First-principles data

1. Sc2VRu3 (Cmmm): r²SCAN worst-axis ρ$_{0λ}$ 16.8 ×10⁻¹⁶ Ω m²
2. Y$_5$Ru$_4$Pd (P4/mmm): r²SCAN principal component of the electric field gradient at the palladium site -4.91 ×10²¹ V/m², electric field gradient asymmetry η at the palladium nucleus 0.00, abs(C$_Q$) for Pd 78.4 MHz, highest NQR transition frequency for Pd 23.5 MHz
3. Ti3NbGa2 (P4/mmm): r²SCAN abs(C$_Q$) for Ga 9.79 MHz, highest NQR transition frequency for Ga 4.89 MHz
4. C$_4$H$_{11}$N$_9$O$_8$ (P$\bar{1}$): r2SCAN+rVV10 shifted to the HSE06 gap refractive index at 589 nm for light polarized almost perpendicular to the bc plane 1.45, refractive index at 589 nm in a direction 51° from the b axis 1.86, n(589 nm) at 33° from c 2.04
5. ordered Hf$_2$Se$_{2.5}$S$_{0.5}$ (C2/m): r²SCAN imaginary dielectric function ε$_2$ (interband only) at 0.5 eV 7.5, imaginary dielectric function ε$_2$ (interband only) at 0.75 eV 1.2, imaginary dielectric function ε$_2$ (interband only) at 1 eV 0.59, imaginary dielectric function ε$_2$ (interband only) at 1.25 eV 2.5, imaginary dielectric function ε$_2$ (interband only) at 1.5 eV 12, imaginary dielectric function ε$_2$ (interband only) at 2 eV 20
6. Cu$_2$SnS$_3$ (Fdd2): r²SCAN mean Bader charge on copper atoms 0.54 e, mean Bader charge on tin atoms 1.47 e, mean Bader charge on sulfur atoms -0.85 e
7. BaAl$_2$Se$_4$ (I422): r2SCAN+rVV10 atomic volume 28.5 Å³/atom
8. Y$_8$NiSe$_4$S$_3$ (R$\bar{3}$m): r²SCAN intraband plasma frequency 2.50 eV, root-mean-square Fermi velocity 4.21 ×10⁵ m/s, product of resistivity and mean free path 36.9 ×10⁻¹⁶ Ω m², minimum plasma frequency 2.44 eV, maximum plasma frequency 2.62 eV, ρ × λ (best axis) 33.2 ×10⁻¹⁶ Ω m²